Computed values

Compound	Case	Theory	Remark	Result
interfacial O-vacancy–NH complex at the amorphous SiO2/β-Ga2O3(-201) interface	1.0 Å into β-Ga2O3 from interface 1	HISS	one site in one model; the passivant doesn't stay bonded at the defect; not checked against measurements	passivation reaction energy (negative if exothermic) exchanging atoms with N2 molecules and H2 molecules (Fermi level at mid-gap of β-Ga2O3) -0.72 eV; passivation reaction energy (negative if exothermic) from NH3, releasing H2 (Fermi level at mid-gap of β-Ga2O3) 0.51 eV
O vacancy with extra NH, near the a-HfO2/a-InGaZn4O7 interface	0.2 Å into the a-HfO2 from interface 1	HISS	one site in one model; the defect moves or rebonds away from this site; a lower structure may be missing; the passivant doesn't stay bonded at the defect; a nearby site is lower; a lower state of another sort isn't counted; includes a wider rearrangement of the stack; an unsure charge correction; not checked against measurements	passivation energy E_pass with N2 and H2 molecules as atom reservoirs, negative for exothermic, at mid-gap EF of amorphous InGaZn4O7 1.09 eV; passivation reaction energy (negative if exothermic) from NH3, releasing H2, Fermi level at mid-gap of amorphous InGaZn4O7 2.32 eV
a Si dangling bond (backed by three Si) with added NH2 near the interface of SiO2 on Si0.75Ge0.25(001) strained to Si	0.8 Å into the Si0.75Ge0.25 from interface 2	HSE06	one site in one model; the site was built around H, so may be tight; a lower structure may be missing; its depth differs with its charge; not checked against measurements	ΔE_rxn for passivation against N2 and H2 molecules at a mid-gap EF of Si0.75Ge0.25 (negative exothermic) -1.95 eV; reaction energy of passivation by NH3 with 1/2 H2 released (negative if exothermic), EF at mid-gap of Si0.75Ge0.25 -0.84 eV
V_O with NH added near the interface of m-HfO2(001) on a-SiO2	located in the monoclinic-phase HfO2, 0.2 Å off interface #1	HISS	one site in one model; the defect moves or rebonds away from this site; not checked against measurements	passivation reaction energy (negative if exothermic) exchanging atoms with N2 molecules and H2 molecules (Fermi level at mid-gap of monoclinic HfO2) 0.35 eV; passivation reaction energy (negative if exothermic) from NH3, releasing H2 (Fermi level at mid-gap of monoclinic HfO2) 1.58 eV
interfacial O-vacancy–NH complex at the amorphous Al2O3/β-Ga2O3(-201) interface	1.1 Å into the a-Al2O3 from interface 1	HISS	one site in one model; a lower structure may be missing; not checked against measurements	passivation reaction energy (negative if exothermic) exchanging atoms with N2 molecules and H2 molecules (Fermi level at mid-gap of β-Ga2O3) -0.73 eV; passivation reaction energy (negative if exothermic) from NH3, releasing H2 (Fermi level at mid-gap of β-Ga2O3) 0.49 eV
a Si dangling bond (backed by three C) with added NH2 near the interface of nitrided SiO2 on the polar faces of 4H-SiC	0.7 Å into the 4H-SiC from interface 1, the Si face, (0001), of 4H-SiC against nitrided SiO2	r²SCAN	one site in one model; the site was built around H, so may be tight; a lower structure may be missing; its depth differs with its charge; not checked against measurements	passivation reaction energy (negative if exothermic) exchanging atoms with N2 molecules and H2 molecules (Fermi level at mid-gap of 4H-SiC) -3.04 eV; reaction energy for defect + NH3 → passivated defect + 1/2 H2 (negative if exothermic), Fermi level at midgap of 4H-SiC -2.05 eV